{"compound": "monoclinic LiYMgWN4", "space_group": "No. 14", "method": "DFT (r2SCAN)", "ΔEf [eV atom⁻¹]": -1.18}
{"compound": "monoclinic K4MgS3", "space_group": "No. 12", "method": "hybrid DFT (HSE06)", "ΔEf [eV atom⁻¹]": -1.24}
{"compound": "tetragonal NbSe4", "space_group": "No. 124", "method": "DFT (r2SCAN)", "ΔEf [eV atom⁻¹]": -0.60}
{"compound": "tetragonal TiSiSe", "space_group": "No. 129", "method": "r2SCAN+rVV10", "ΔEf [eV atom⁻¹]": -0.97}